First-principles data

Crystal; Symmetry; System; Method; Result
CdI2-type vanadium ditelluride; -; strained +4.5% in shear between [11̄00] and [112̄0]; rVV10; net magnetic moment μ 0.40 Bohr magnetons per atom
Ac1 Cs2 La1 O1 S3; Pm, No. 6; -; HSE06 hybrid DFT; theoretical bandgap 3.35 eV